clean InN(0001)-2×2 with In adatoms, neutral B atom on In's site, 1.30 nm² cell
functional: rev-vdW-DF2//r²SCAN+rVV10
remark: r2SCAN+rVV10 missed its lab check
energy change on moving the solute from the fifth atomic layer to a threefold top-layer site (negative if favourable): -1.51 eV